Calculated properties

- cubic RbF(100)/cubic SrSe(100) stack: r2SCAN+rVV10 with HSE06 band edges VBO (RbF relative to SrSe) -4.88 eV, CBO (RbF relative to SrSe) -0.0762 eV
- bilayer InSb2S4Cl: r2SCAN+rVV10 (remark: this method failed a lab check: normal stiffness) interfacial normal stiffness 87.8 GPa/nm
- a-SiO<sub>2</sub>/TeO_x/a-HfO<sub>2</sub>: r2SCAN meta-GGA (remark: a learned potential made the glass) Vth change -0.907 V, thickness increase 3.68 angstrom, energy per cation relative to the crystalline oxide -0.143 eV
- hexagonal MoS<sub>2</sub>(0001)/orthorhombic PbO(100) stack: r2SCAN+rVV10 with HSE06 band edges VBO (MoS<sub>2</sub> relative to PbO) 0.0631 eV, CBO (MoS<sub>2</sub> relative to PbO) -1.39 eV
- Fm-3m ErSb(100) on Fm-3m Au(100): r2SCAN+rVV10 interface separation energy 1.83 J/m^2, d<sub>min</sub> (film–substrate) 2.65 angstrom, work function of ErSb minus that of Au -1.01 eV
- hexagonal Zr(0001)/tetragonal TmOI(001) junction: r2SCAN+rVV10 d<sub>min</sub> (film–substrate) 3.09 angstrom, dipole potential step across the interface 1.22 eV
- cubic Ag(111)/trigonal SrGeTeO<sub>6</sub>(0001) junction: r2SCAN+rVV10 d<sub>min</sub> (film–substrate) 2.78 angstrom, dipole potential step across the interface 2.22 eV
- cubic Cu(100)/tetragonal Ba<sub>2</sub>SnO<sub>4</sub>(001) junction: r2SCAN+rVV10 (remark: this method failed a lab check: work of separation) interface separation energy 0.760 J/m^2
- cubic Ta(100)/cubic CaO(100) junction: r2SCAN+rVV10 (remark: this method failed a lab check: work of separation) interface separation energy 2.51 J/m^2
- rhombohedral Al<sub>2</sub>O<sub>3</sub>(01-12)/rhombohedral TeO<sub>3</sub>(01-12) stack: r2SCAN+rVV10 with HSE06 band edges VBO (Al<sub>2</sub>O<sub>3</sub> relative to TeO<sub>3</sub>) -0.242 eV, CBO (Al<sub>2</sub>O<sub>3</sub> relative to TeO<sub>3</sub>) 4.81 eV
- Ni<sub>3</sub>Ti/a-Al<sub>2</sub>O<sub>3</sub> interface: r2SCAN meta-GGA (remark: a learned potential made the glass) metal work function after separation from the dielectric 4.01 eV, unrelaxed work of separation 2.02 J/m^2
- Co<sub>2</sub>Ru<sub>3</sub>Ga<sub>3</sub> (space group #160): r2SCAN meta-GGA calculated density 9.99 g/cc, energy relative to competing phases 125 meV atom⁻¹, cohesive energy E<sub>c</sub> 4.73 eV/atom, DOS at E<sub>F</sub> 0.21 per eV per atom
- monoclinic Bi<sub>2</sub>Se<sub>3</sub>O<sub>10</sub>(11-1)/cubic SnTe(100) junction: r2SCAN+rVV10 interface separation energy 0.290 J/m^2, d<sub>min</sub> (film–substrate) 2.26 angstrom, dipole potential step across the interface 0.243 eV
- Fm-3m Al(111) on Pnma CaH2(100): r2SCAN+rVV10 with HSE06 band edges (remark: this method failed a lab check: a barrier's change between two metals on one substrate) electron Schottky barrier 1.11 eV, hole Schottky barrier 3.02 eV
- trigonal Ba<sub>3</sub>MgNb<sub>2</sub>O<sub>9</sub>(10-12)/cubic SiGe(110) stack, coincidence cell 2: r2SCAN+rVV10 with HSE06 band edges VBO (Ba<sub>3</sub>MgNb<sub>2</sub>O<sub>9</sub> relative to SiGe) -3.93 eV, CBO (Ba<sub>3</sub>MgNb<sub>2</sub>O<sub>9</sub> relative to SiGe) -0.679 eV
- R-3m RbLaO2(0001) on P63/mmc WS2(0001): r2SCAN+rVV10 interface separation energy 0.273 J/m^2, d<sub>min</sub> (film–substrate) 3.34 angstrom, dipole potential step across the interface -2.56 eV
- Zr<sub>2</sub>Mn<sub>3</sub>Ni (space group #166): r2SCAN meta-GGA volume 16.0 Å³/atom
- trigonal BaSb<sub>2</sub>O<sub>6</sub>(10-11)/orthorhombic Zn<sub>2</sub>PN<sub>3</sub>(100) junction: r2SCAN+rVV10 interface separation energy 1.53 J/m^2, d<sub>min</sub> (film–substrate) 1.95 angstrom, dipole potential step across the interface 0.191 eV
- Ti<sub>5</sub>Te<sub>8</sub> (31-2) surface (space group #12): r2SCAN meta-GGA surface energy 0.39 J/m^2
- cubic GaP(110)/monoclinic GdTaO<sub>4</sub>(001) stack: r2SCAN+rVV10 with HSE06 band edges (remark: 4f levels left out) VBO (GaP relative to GdTaO<sub>4</sub>) 3.46 eV, CBO (GaP relative to GdTaO<sub>4</sub>) 0.0723 eV
- tetragonal CaMoO<sub>4</sub>(001)/tetragonal Ag<sub>2</sub>ZnSnS<sub>4</sub>(001) stack: r2SCAN+rVV10 with HSE06 band edges VBO (CaMoO<sub>4</sub> relative to Ag<sub>2</sub>ZnSnS<sub>4</sub>) -3.06 eV, CBO (CaMoO<sub>4</sub> relative to Ag<sub>2</sub>ZnSnS<sub>4</sub>) 0.430 eV
- cubic Al(111)/rhombohedral Bi<sub>3</sub>Se<sub>4</sub>(0001) junction: r2SCAN+rVV10 interface separation energy 0.890 J/m^2, d<sub>min</sub> (film–substrate) 2.48 angstrom, work function of Al minus that of Bi<sub>3</sub>Se<sub>4</sub> -0.552 eV
- cubic K(110)/cubic ZnS(110) junction: r2SCAN+rVV10 d<sub>min</sub> (film–substrate) 3.16 angstrom, dipole potential step across the interface -1.97 eV
- orthorhombic Bi<sub>2</sub>Al<sub>4</sub>O<sub>9</sub>(100)/tetragonal ZnSnAs<sub>2</sub>(110) junction: r2SCAN+rVV10 interface separation energy 0.647 J/m^2, d<sub>min</sub> (film–substrate) 1.88 angstrom, dipole potential step across the interface -1.80 eV
- tetragonal ZnGa<sub>2</sub>S<sub>4</sub>(100)/tetragonal CuInS<sub>2</sub>(103) stack: r2SCAN+rVV10 with HSE06 band edges VBO (ZnGa<sub>2</sub>S<sub>4</sub> relative to CuInS<sub>2</sub>) -0.896 eV, CBO (ZnGa<sub>2</sub>S<sub>4</sub> relative to CuInS<sub>2</sub>) 1.49 eV
- orthorhombic AlGaN<sub>2</sub>(100) [wurtzite (11-20)]/rhombohedral KLaO<sub>2</sub>(10-14) stack: r2SCAN+rVV10 with HSE06 band edges VBO (AlGaN<sub>2</sub> relative to KLaO<sub>2</sub>) 2.31 eV, CBO (AlGaN<sub>2</sub> relative to KLaO<sub>2</sub>) 1.57 eV
- cubic Li(100)/cubic ScSe(100) junction: r2SCAN+rVV10 interface separation energy 0.716 J/m^2, d<sub>min</sub> (film–substrate) 2.39 angstrom, work function of Li minus that of ScSe 0.0675 eV
- cubic Ta(100)/rhombohedral Fe<sub>2</sub>O<sub>3</sub>(01-12) junction: r2SCAN+rVV10 d<sub>min</sub> (film–substrate) 2.06 angstrom, dipole potential step across the interface -0.613 eV
- F-43m BeS(110) on C2/c BiVO4(110): r2SCAN+rVV10 with HSE06 band edges VBO (BeS relative to BiVO<sub>4</sub>) 0.665 eV, CBO (BeS relative to BiVO<sub>4</sub>) 1.60 eV
- cubic Cu(111)/cubic PbS(100) junction: r2SCAN+rVV10 d<sub>min</sub> (film–substrate) 2.41 angstrom, dipole potential step across the interface 1.16 eV
- rhombohedral CaCN<sub>2</sub>(01-12) with a hexagonal WC(10-10) overlayer: r2SCAN+rVV10 with HSE06 band edges (remark: this method failed a lab check: a barrier's change between two metals on one substrate) electron Schottky barrier 3.27 eV, hole Schottky barrier 1.58 eV
- cubic TbZn(110)/trigonal GeO<sub>2</sub>(10-11) junction: r2SCAN+rVV10 d<sub>min</sub> (film–substrate) 2.24 angstrom, dipole potential step across the interface -0.595 eV